We ran r²SCAN+rVV10 on C₁₈H₁₄F₄N₂O₂ in P1̄, #2 and found that its gap slope with pressure is 9.4 meV/GPa, its theoretical gap slope with log volume is -0.13 eV, its theoretical least direct gap slope with log volume is 0.06 eV and its hydrostatic bulk modulus is 13.9 GPa. We ran r²SCAN+rVV10 on stannite Ag₂CdSe₄Sn and found that its gap slope with pressure is 19.6 meV/GPa, its theoretical gap slope with log volume is -1.05 eV, its theoretical least direct gap slope with log volume is -1.05 eV and its hydrostatic bulk modulus is 53.5 GPa. When AuLaOSe in Cmme, #67 is calculated with DFT-r2SCAN, the gap slope with pressure is -18.2 meV/GPa, the theoretical gap slope with log volume is 1.41 eV, the theoretical least direct gap slope with log volume is 1.87 eV and the hydrostatic bulk modulus is 77.3 GPa. We ran r²SCAN+rVV10 on HgIBr (mercuric bromoiodide) in Cmc2₁, #36 and found that its gap slope with pressure is -240 meV/GPa, its theoretical gap slope with log volume is 2.62 eV, its theoretical least direct gap slope with log volume is 2.61 eV and its hydrostatic bulk modulus is 10.9 GPa. We ran r²SCAN+rVV10 on SSe₂ in C2, #5 and found that its gap slope with pressure is -189 meV/GPa, its theoretical gap slope with log volume is 2.54 eV, its theoretical least direct gap slope with log volume is 3.16 eV and its hydrostatic bulk modulus is 13.4 GPa. We ran r²SCAN+U on Fe₂Mo₃O₁₂ (iron(III) molybdate) in Pbcn, #60 and found that its gap slope with pressure is 21.8 meV/GPa, its theoretical gap slope with log volume is -0.72 eV, its theoretical least direct gap slope with log volume is -0.44 eV, its log moment slope with log volume is 0.03 and its hydrostatic bulk modulus is 33.1 GPa. When Cl₂O₆S₂Zn in P3̄, #147 is calculated with r²SCAN+rVV10, the gap slope with pressure is 89.3 meV/GPa, the theoretical gap slope with log volume is -1.11 eV and the hydrostatic bulk modulus is 12.4 GPa. We ran r²SCAN+rVV10 on C6H12CaN4O9S2 in P-1 and found that its gap slope with pressure is -11.6 meV/GPa, its theoretical gap slope with log volume is 0.33 eV, its theoretical least direct gap slope with log volume is 0.33 eV and its hydrostatic bulk modulus is 28.1 GPa. When AlBrCl₄Sb₂Te₂ in C2/c, #15 is calculated with r²SCAN+rVV10, the gap slope with pressure is 19.7 meV/GPa, the theoretical gap slope with log volume is -0.45 eV, the theoretical least direct gap slope with log volume is -0.44 eV and the hydrostatic bulk modulus is 22.7 GPa. We ran r²SCAN+U on K2Mn(SO4)F3 in P21/c and found that its gap slope with pressure is -5.6 meV/GPa, its theoretical gap slope with log volume is 0.19 eV, its theoretical least direct gap slope with log volume is 0.26 eV, its log moment slope with log volume is 0.08 and its hydrostatic bulk modulus is 33.0 GPa. When O₄RuZn in P2/c, #13 is calculated with DFT-r2SCAN, the gap slope with pressure is -8.4 meV/GPa, the theoretical gap slope with log volume is 1.34 eV, the theoretical least direct gap slope with log volume is 0.72 eV, the log moment slope with log volume is 0.30 and the hydrostatic bulk modulus is 159 GPa. When NiRuS4 in P21/c is calculated with DFT-r2SCAN, the gap slope with pressure is -19.3 meV/GPa, the theoretical gap slope with log volume is 2.51 eV, the theoretical least direct gap slope with log volume is 2.08 eV, the log moment slope with log volume is 0.49 and the hydrostatic bulk modulus is 130 GPa.